Calculated properties

r²SCAN predicts that the Hf5Sb3Zn(11-20) surface (P6_3/mcm) has a γ_surf of 1.51 J/m².
r²SCAN predicts that the (20-21) surface of TmMn6Si6 (P6/mmm) has a γ_surf of 1.92 J/m².
r²SCAN predicts that the N2PbY3(10-10) surface (P6_3/mmc) has a γ_surf of 1.09 J/m².
r²SCAN predicts that the (101) surface of Sr2CaSi2N2 (P21/m) has a γ_surf of 0.93 J/m².
r²SCAN predicts that the (0001) surface of CaAl2As2O7 (R32) (remark: may be polar) has a γ_surf of 2.07 J/m².
r²SCAN predicts that the (0001) surface of KSmO2 (R-3m) has a γ_surf of 0.72 J/m².
r2SCAN+rVV10 gives the SiTe4Zn2(001) surface (I-4) a γ_surf of 0.52 J/m².
r²SCAN gives the BaO6Ru2(10-12) surface (P-31m) a γ_surf of 0.77 J/m².
r²SCAN gives the (101) surface of SmPdGa (Pnma) a γ_surf of 1.07 J/m².
r2SCAN+rVV10 predicts that the cubic CuIr2S4(111) surface has a γ_surf of 1.28 J/m².
r²SCAN predicts that the BCr3O6(211) surface (Pnma) has a γ_surf of 1.77 J/m².
r²SCAN predicts that the Ga4Mg7Sr3(20-3) surface (C2/m) has a γ_surf of 0.76 J/m².
r²SCAN gives the ferroelectric NNaO2(100) surface a γ_surf of 0.25 J/m².
r²SCAN predicts that the chalcopyrite AuInSe2(100) surface (remark: perhaps lowered by a distortion) has a γ_surf of 0.13 J/m².
r²SCAN gives the AuTa2(110) surface (P4_2/mnm) a γ_surf of 2.35 J/m².
r²SCAN gives the orthorhombic NbO3Sr(010) surface a γ_surf of 1.31 J/m².